- GaSi<sub>3</sub>C<sub>3</sub>N in Pm, neutral C vacancy (V<sub>C</sub>) (site 3 of 3), 32-atom supercell: r2SCAN meta-GGA mean radial shift ⟨Δr⟩ of the defect's first neighbours (negative if inward) -0.039 angstrom, maximum displacement of a host atom from its unrelaxed position 0.222 angstrom
- Y<sub>3</sub>Rh<sub>2</sub>AuIn<sub>3</sub> in P31m, neutral antisite Au on the Rh sublattice (Au<sub>Rh</sub>), 27-atom supercell: r2SCAN meta-GGA mean radial shift ⟨Δr⟩ of the defect's first neighbours (negative if inward) 0.066 angstrom, maximum displacement of a host atom from its unrelaxed position 0.082 angstrom
- Co<sub>4</sub>NiVS<sub>8</sub> in R3m, neutral S vacancy (Vac<sub>S</sub>) (next to 4 Co), 28-atom supercell: DFT (PBEsol) mean radial shift ⟨Δr⟩ of the defect's first neighbours (negative if inward) 0.052 angstrom, maximum displacement of a host atom from its unrelaxed position 0.101 angstrom
- VMoIr<sub>6</sub> in P-6m2, neutral Ir vacancy (Vac<sub>Ir</sub>) (site 1 of 2), 24-atom supercell: r2SCAN meta-GGA mean radial shift ⟨Δr⟩ of the defect's first neighbours (negative if inward) -0.025 angstrom, maximum displacement of a host atom from its unrelaxed position 0.069 angstrom
- Nb<sub>2</sub>Pd<sub>9</sub>Bi in P4/mmm, neutral Nb vacancy (V<sub>Nb</sub>), 24-atom supercell: r2SCAN meta-GGA mean radial shift ⟨Δr⟩ of the defect's first neighbours (negative if inward) -0.010 angstrom, maximum displacement of a host atom from its unrelaxed position 0.321 angstrom
- CsInBr<sub>3</sub> in R-3, neutral Br vacancy (V<sub>Br</sub>), 30-atom supercell: r2SCAN meta-GGA mean radial shift ⟨Δr⟩ of the defect's first neighbours (negative if inward) -0.263 angstrom, maximum displacement of a host atom from its unrelaxed position 0.758 angstrom
- Pd<sub>2</sub>CuSn in P4/mmm, neutral Cu vacancy (V<sub>Cu</sub>), 32-atom supercell: r2SCAN meta-GGA mean radial shift ⟨Δr⟩ of the defect's first neighbours (negative if inward) -0.011 angstrom, maximum displacement of a host atom from its unrelaxed position 0.080 angstrom
- Ti<sub>3</sub>Ta<sub>4</sub>SiC<sub>4</sub> in P3m1, neutral Ti vacancy (V<sub>Ti</sub>) (site 2 of 3), 48-atom supercell: r2SCAN meta-GGA mean radial shift ⟨Δr⟩ of the defect's first neighbours (negative if inward) 0.035 angstrom, maximum displacement of a host atom from its unrelaxed position 0.105 angstrom
- ordered In<sub>0.375</sub>Ga<sub>0.625</sub>As in Pm, neutral antisite Ga on the In sublattice (Ga<sub>In</sub>) (site 3 of 3), 32-atom supercell: r2SCAN meta-GGA mean radial shift ⟨Δr⟩ of the defect's first neighbours (negative if inward) -0.118 angstrom, maximum displacement of a host atom from its unrelaxed position 0.145 angstrom
- MgRh4In3 in I4/mmm, neutral Mg-on-In antisite (site 1 of 2), 32-atom cell: r2SCAN meta-GGA mean radial shift ⟨Δr⟩ of the defect's first neighbours (negative if inward) -0.006 angstrom, maximum displacement of a host atom from its unrelaxed position 0.049 angstrom
- Mn2AuN in R-3m, No. 166, point defect V(Au)⁰, 28-site supercell: r2SCAN meta-GGA mean radial shift ⟨Δr⟩ of the defect's first neighbours (negative if inward) -0.037 angstrom, maximum displacement of a host atom from its unrelaxed position 0.058 angstrom
- ordered In<sub>0.5</sub>Ga<sub>0.5</sub>Se in P3m1, neutral Ga vacancy (V<sub>Ga</sub>) (site 2 of 2), 32-atom supercell: rev-vdW-DF2 mean radial shift ⟨Δr⟩ of the defect's first neighbours (negative if inward) -0.542 angstrom, maximum displacement of a host atom from its unrelaxed position 1.147 angstrom